HISS predicts that an O vacancy with 2 H atoms added near the interface between HfO2 and Si(001) (6.5 Å into the amorphous HfO2 from interface 1, the upper (001) face of Si against HfO2) (remark: one site in one model; a lower structure may be missing; not checked against measurements) has a ΔE_rxn for passivation (ref. molecular H2, E_F at Si midgap, neg. = exothermic) of -1.04 eV.
HISS predicts that an O vacancy with added 2 H near the interface of SiO2 on the polar faces of 4H-SiC (model 3) (0.8 Å into the amorphous SiO2 from interface 1, the Si face, (0001), of 4H-SiC against SiO2) (remark: one site in one model; not checked against measurements) has a ΔE_r for passivation at E_F = (E_c + E_v)/2 of 4H-SiC (atoms exchanged with H2 molecules, negative = exothermic) of -0.56 eV.